GeTiO4(100) (space group P-421m, No. 113), film thickness 4.6 Å; DFT (r2SCAN); theoretical lowest direct bandgap: 3.567 eV
MgSn3O4 (magnesium tin oxide) (space group Pmm2, No. 25); SevenNet-l3i5+D3(BJ) (machine-learned potential); E_f: -1.58 eV atom⁻¹